{"formula": "ferroelectric orthorhombic HfO2", "case": "Ta_Hf defect, net spin moment: 1 μB for charge -4, 0 μB for charge -5", "xc": "DFT-r2SCAN", "remark": "an unsure charge correction; such energies were too low in their lab check", "vertical photoionization energy (electron release from charge -5) [eV]": 0.75, "vertical emission energy if radiative (hole capture at charge -5) [eV]": 4.19}
{"formula": "pair of neutral Fe atoms in vacuum", "case": "spin treatment: unrestricted, state: lowest found", "xc": "scalar-relativistic PBE0", "remark": "unlike r2SCAN's", "net number of unpaired spins (0.35 Å apart)": 0.00, "net number of unpaired spins (1.3 Å apart)": 0.00, "net number of unpaired spins (1.8 Å apart)": 8}
{"formula": "an isolated pair of neutral N and Ir atoms", "case": "lowest electronic state found, relative to the separate atoms", "xc": "scalar-relativistic CCSD(T)", "remark": "not checked against measurements", "interaction energy (0.2 Å apart) [eV]": 8444.2, "interaction energy (0.3 Å apart) [eV]": 3382.1, "interaction energy (0.35 Å apart) [eV]": 2264.6, "interaction energy (0.4 Å apart) [eV]": 1563.2, "interaction energy (0.45 Å apart) [eV]": 1112.6, "interaction energy (0.5 Å apart) [eV]": 811.0}
{"formula": "short-circuited Ir(110)/Hf0.5Zr0.5O2(001)/Ir(110) capacitor with a polar Pca2_1 film", "case": "idealized single-domain stack with sharp interfaces, ordered alloy film of 8 cation planes, its in-plane lattice imposed on cubic close-packed Ir, polarization taken as the change from cubic fluorite", "xc": "RPBE on r²SCAN+rVV10 geometries", "remark": "not checked against measurements", "out-of-plane electric field in the film (negative if it opposes the polarization) [MV/cm]": 0.6}
{"formula": "the gas-phase dissociative electron attachment e⁻ + IrOF → IrF⁻ + O", "xc": "B2GP-PLYP-D3(BJ)//ωB97X-D3(BJ)", "remark": "not checked against measurements", "thermochemical threshold energy at 0 K [eV]": 4.41}
{"formula": "interstitial H in a stack of orthorhombic Hf0.5Zr0.5O2 between TiN(111) electrodes", "case": "in the electrode, 2.6 Å from interface 1, 6.3×10¹³ cm⁻²", "xc": "DFT-HSE06", "remark": "one site in one model; run without spin; not checked against measurements", "formation energy at the electrode's Fermi level (against H2 molecules) [eV]": 2.08}
{"formula": "an isolated pair of neutral Mg and Fe atoms", "case": "lowest electronic state found, the interaction energy over the bare nuclei's repulsion", "xc": "scalar-relativistic r²SCAN", "remark": "not checked against measurements", "screening function (0.15 Å apart)": 0.355, "screening function (0.2 Å apart)": 0.270, "screening function (0.25 Å apart)": 0.213, "screening function (0.3 Å apart)": 0.173, "screening function (0.35 Å apart)": 0.136, "screening function (0.4 Å apart)": 0.107}
{"formula": "low-density amorphous InGaZnO4 (4.75 g/cm³)", "case": "In atom (neighbours O at 2.07, 2.08, 2.15, 2.18 and 2.36 Å; nearest metal Zn at 3.04 Å; 2.5 Å from the defect) at an O vacancy (charge +1; the missing O was bonded to 2 In and 1 Zn; nearest metals In at 2.0 Å, In at 2.5 Å, Zn at 2.7 Å, Ga at 3.3 Å and In at 3.6 Å)", "xc": "HSE06 on r²SCAN geometries", "remark": "not checked against measurements; a learned potential made the glass; this method's Ga and In couplings were 30 to 70% too small in two measured radicals; the isotropic part lacks core polarization; this form is never the stable one in HSE06", "isotropic ¹¹⁵In hyperfine coupling [MHz]": 20.2, "principal ¹¹⁵In hyperfine value (smallest in size) [MHz]": 16.4, "principal ¹¹⁵In hyperfine value (middle in size) [MHz]": 17.2, "principal ¹¹⁵In hyperfine value (largest in size) [MHz]": 27.0}
{"formula": "F-terminated α-cristobalite SiO2(101) (4.9 F nm⁻²)", "case": "etch step (*O)SiF3 + HF(g) + HF(g) → *OH + HF(g) + SiF4(g) (HF breaking the last Si-O back bond, with a second HF as the proton's relay; once the site has reacted with 2 HF), computational cell spanning 1.63 nm² in the surface plane", "xc": "HSE06-D3(BJ)//r²SCAN+rVV10 with a CCSD(T) cluster correction", "remark": "r2SCAN+rVV10 missed its lab check on barriers; a lower adsorbed state, with the proton already passed, may exist", "activation barrier (from the adsorbed state) [eV]": 1.56}
{"formula": "(2×2)-O/Ru(0001) (0.25 ML, hcp hollow)", "case": "surface Ru atom (bonded to 9 Ru, and to Br and Hf of the adsorbate; 1.2 Å below the adsorbate-free surface's top heavy atom; one of 2 alike) beside intact adsorbed HfBr4, areal coverage of 0.99 per square nanometer", "xc": "PBEsol ΔSCF on r²SCAN+rVV10 geometries", "remark": "its lab check passed, but had no case like this; partly dissociated, with a bond stretched by over 18%; a bond of the surface opens", "core-level Ru 3d5/2 binding energy (from the Fermi level, calibrated to one measured line) [eV]": 279.80, "core-level Ru 3d5/2 binding-energy shift (relative to the substrate's own line) [eV]": -0.19}
{"formula": "reaction AlH2(Me-amd)* → AlH(Me-amd)* + H* on Rh(111)", "case": "Me-amd: N,N'-dimethylacetamidinate", "xc": "optB88-vdW//rev-vdW-DF2", "remark": "the same calculation in rev-vdW-DF2 missed its lab check; the path may not begin at the reactant's pose; no saddle was found on the path", "energy of the proposed path's top relative to the gas-phase reactant [eV]": -3.56}
{"formula": "Si(001)-(2×1) with all other surface sites capped by H", "case": "reaction Si2H6(g) → SiH3* + SiH3* (dissociative adsorption; SiH3 goes to the Si atom and SiH3 to the Sn atom) at the two atoms of one dimer (bare Si and bare Sn), cell cross-section 2.36 nm² parallel to the surface", "xc": "HSE06-D3(BJ)//r²SCAN+rVV10 with a CCSD(T) cluster correction", "remark": "r2SCAN+rVV10 missed its lab check on barriers; one fragment hasn't reached its own site; other bonds change too", "reverse barrier [eV]": 0.51}
{"formula": "monoclinic (P21/c) ZrO2 with Sr on 3.12% of the cation sites and compensating vacancies on 1.56% of the O sites", "case": "clamped to the polar phase's (001) plane at -1% biaxial strain, in its own lowest orientation, one quasi-random Zr31SrO63 cell", "xc": "r²SCAN+rVV10", "mean Born effective charge of Sr [e]": 2.70, "mean Born effective charge of Zr [e]": 5.28, "mean Born effective charge of O [e]": -2.64}
{"formula": "breakdown of CHCHC already adsorbed on Hf/N-terminated HfN(100) into CHC* and CH*", "xc": "r²SCAN+rVV10//rev-vdW-DF2", "remark": "not checked against measurements; the program warned about an electronic state", "reaction energy (each species adsorbed separately) [eV]": 0.82}
{"formula": "zinc-blende GaAs", "sg": "F-43m", "case": "interstitial N, charge -1, atom: Ga with 1 N at 1.91 Å and 4 As at 2.42 to 2.69 Å, 1.9 Å from the defect", "xc": "DFT-r2SCAN", "Bader charge of Ga (ground state) [e]": 0.94, "change in the Bader charge of Ga (from the perfect crystal) [e]": 0.27}
{"formula": "SiFI* on Si-terminated PtSi(011) (setting with b < a < c)", "xc": "optB88-vdW//rev-vdW-DF2", "remark": "the same calculation in rev-vdW-DF2 missed its lab check", "formation energy (against HF(g), SiH4(g), HI(g) and H2(g)) [eV]": -2.70}